AlF₃/α-AlF₃(011̄2) with one AlF₃ unit added, reaction Al(C2H5)2* + F* + Zn(C2H5)2(g) → Al(C2H5)3* + ZnF(C2H5)(g) at the added Al atom (originally bonded to 5 F), simulation cell with a 1.92 nm² cross-section parallel to the surface by r²SCAN+rVV10 (remark: not checked against measurements; a state may be metastable) => reaction energy of ligand uptake 1.72 eV
SnF₄(001) slab, reaction SnCl* + F* + HCl(g) → SnCl2* + HF(g) at a top Sn atom (originally bonded to 6 F), simulation cell with a 1.65 nm² cross-section parallel to the surface by rev-vdW-DF2//r²SCAN+rVV10 (remark: not checked against measurements; a state may be metastable) => reaction energy of ligand uptake 0.32 eV
amorphous HfF₄ (a-HfF₄), reaction HfBr2* + F* + HBr(g) → HfBr3* + HF(g) at a top Hf atom (originally bonded to 6 F), simulation cell with a 1.39 nm² cross-section parallel to the surface by HSE06-D3(BJ)//r²SCAN+rVV10 (remark: not checked against measurements; a state may be metastable; one site of one small amorphous model) => reaction energy of ligand uptake 0.29 eV
bare monoclinic HfO2(-111), reaction Hf(hfac)2* + Hhfac(g) → Hf(hfac)3* + H* (on O) at a top Hf atom (originally bonded to 6 O), 1.31 nm² cell by rev-vdW-DF2//r²SCAN+rVV10 (remark: not checked against measurements; a state may be metastable; crowded by its periodic images; the last uptake includes an O atom's return to its site) => reaction energy of ligand uptake 0.30 eV